In2GaAsBi2 (space group Imm2, orthorhombic) by GGA-PBEsol (remark: metallic, and in good metals electrons carry most of the heat; the lattice part leaves out scattering by electrons, so may be too high) → minimum optical phonon frequency ω_min at the Γ point (imaginary modes negative) 23.89 1/cm, directionally averaged lattice thermal conductivity κ_L at 300 K 3.088 W/m·K, directionally averaged lattice thermal conductivity at 300 K without isotope scattering 3.091 W/m·K
Ga5As4Sb (space group I-4m2, tetragonal) by GFN1-xTB (tight binding) → elastic tensor component C44 32.75 GPa, Poisson's ratio (Hill) 0.296, hardness (Vickers, empirical estimate) 4.005 GPa, polycrystalline longitudinal sound velocity 4.234 km/s, polycrystalline shear wave velocity 2.280 km/s, θ_D^el 258.9 K
Mg6AgSn (space group P4/mmm, tetragonal) by HSE03 → V/N 21.5 A^3/atom
InSiP (space group R3m, rhombohedral) by GGA-PBEsol → bulk modulus 72 GPa
TiGeO4 (space group I-4m2, tetragonal) by HSE → computed band gap 4.02 eV
Na2TiTeO6 (space group R-3) by MACE-MPA-0 (machine-learned potential) (remark: without LO-TO splitting) → ω_max(Γ) 785 1/cm
Ti4AlC2Se (space group P-6m2, hexagonal) by r²SCAN+SOC → density of states within about 0.2 eV of the Fermi energy 0.245 states/eV per atom
CoPdCu2N (space group P4/mmm, tetragonal) by PBEsol+DMFT → largest lasting magnetic moment of any d shell in the paramagnetic regime 1.316 μB, max. d-shell μ_inst 1.677 μB